Compound, Symmetry, Functional, Result
C₈H₅N₄NaO₄, No. 2, r2SCAN+rVV10 shifted to the HSE06 gap, calculated onset above band gap 0.01 eV; onset of direct absorption at 10 per μm 2.45 eV; direct absorption at 589 nm 0.00 per μm; efficiency of an ideal solar cell 0.5 μm thick by direct absorption 11.1 %
As1 Ge1 Ir2, No. 26, r2SCAN, mean Bader basin volume (Ir) 17.8 Å³; mean Bader basin volume (Ge) 12.7 Å³; mean Bader basin volume (As) 14.6 Å³